Crystal & Space group & Functional & Remark & net spin moment [μB/atom] \\
\hline
KBi & Cmcm & r2SCAN+rVV10 & - & 0.00 \\
Ca$_2$ZnGa$_3$ & P6/mmm & DFT-r2SCAN & - & 0.00 \\
MgNiO$_2$ & Fd$\bar{3}$m & r2SCAN+U & - & 0.50 \\
Cu2ZnSnSe3S & P1 & DFT-HSE06 & - & 0.00 \\
In$_2$NbO$_5$ & Pnma & DFT-r2SCAN & the magnetic order is undecided & 0.07 \\
ThSi2N4 & I-4 & DFT-r2SCAN & - & 0.00 \\
W$_{18}$BeAl$_2$Si$_3$ & Pmmm & DFT-r2SCAN & - & 0.00 \\
strontium dodecahydro-closo-dodecaborate (SrB$_{12}$H$_{12}$) & P31c & DFT-r2SCAN & - & 0.00 \\
RbSnAs & P6$_3$mc & r2SCAN+rVV10 & - & 0.00 \\
LiLu2Al & Fm-3m & DFT-r2SCAN & - & 0.00 \\
BaAg$_2$Bi$_2$ & Cmmm & DFT-r2SCAN & - & 0.00 \\
Hf$_2$NiSi & Amm2 & DFT-r2SCAN & - & 0.00 \\